ferroelectric orthorhombic HfO$_2$, oxygen vacancy adjacent to a titanium-for-hafnium substitution, charge -2, spin 1, on the O site with 4 Hf at a mean 2.18 Å, about C1 symmetry, nucleus: Ti with 6 O at 2.19 to 2.36 Å, part of the defect and with the most spin by DD-PBE0 on HSE06 geometries (remark: transition-metal guests' couplings missed their lab check; the electron may be partly the host's own; the orbital term is left out, and may be large) → axial ⁴⁷Ti hyperfine coupling b (A∥ = a + 2b) -3.09 MHz
magnesium oxide (MgO), titanium-for-magnesium substitution adjacent to a boron-for-magnesium substitution, charge -1, spin 1, about Cs symmetry, nucleus: Ti with 6 O at 2.08 to 2.28 Å and 1 B at 2.17 Å, part of the defect and with the most spin by r2SCAN on HSE06 geometries (remark: transition-metal guests' couplings missed their lab check; the orbital term is left out, and may be large; in a test radical the isotropic part was over 25% off the all-electron value) → axial ⁴⁷Ti hyperfine coupling b (A∥ = a + 2b) -5.11 MHz
HfZrO4 (Pc), Ti on Hf's site next to Y on Zr's site, polar orthorhombic phase, Hf and Zr in alternate (001) planes, charge 0, spin 1/2, about C1 symmetry, nucleus: Ti with 7 O at 1.93 to 2.29 Å, part of the defect, 2.03 Å from the atom with the most spin by hybrid DFT (HSE06) (remark: transition-metal guests' couplings missed their lab check; a lower, rearranged state exists; the orbital term is left out, and may be large) → axial ⁴⁷Ti hyperfine coupling b (A∥ = a + 2b) -0.32 MHz
rutile TiO2 (P42/mnm), Mo on Ti's site, charge -1, spin 3/2, about D2h symmetry, nucleus: Ti with 6 O at 1.90 to 2.01 Å, 2.95 Å from the atom with the most spin, mean of 2 alike by DD-PBE0 on HSE06 geometries (remark: hardly checked against measurements for such a metal; the orbital term is left out, and may be large) → axial ⁴⁷Ti hyperfine coupling b (A∥ = a + 2b) -0.21 MHz